Computed values

formula & space group & method & r2SCAN logarithmically averaged phonon energy ħω_log [meV] & clean-limit London penetration depth (r2SCAN) [nm] & r2SCAN superconducting coherence length in the clean limit [nm] & superconducting gap variation over the Fermi surface (r2SCAN) [%] & electron–phonon coupling constant times mean square phonon energy in r2SCAN [meV²] \\
\hline
Sc$_4$AsS$_3$ & I4/mmm & DFT-r2SCAN & 19.9 & 45 & 372 & 77 & 256 \\
Ti6ON & P-31c & DFT-r2SCAN & 26.5 & 127 & 55 & 21 & 514 \\